DFT results

When a nearest-neighbor Sn_Ga–Li_Ga pair in hexagonal GaN (charge 0, spin 1/2, about C1 symmetry, nucleus: Ga with 4 N at 1.93 to 1.95 Å, 1.94 Å from the atom with the most spin) is calculated with DD-PBE0 on HSE06 geometries (remark: the isotropic part lacks core polarization), the A_iso(⁶⁹Ga) is -98.0 MHz and the dipolar hyperfine coupling T(⁶⁹Ga) (A∥ = A_iso + 2T) is -0.99 MHz.